[PBEsol+SOC] orthorhombic Y2Mn2FeCoGe4 (C222, No. 21) (remark: doubtful: it includes the strain energy of another functional's geometry): enthalpy of mixing ΔH_mix from the I-4m2 end members YMnFeGe2 and YMnCoGe2 = 4.126 meV/atom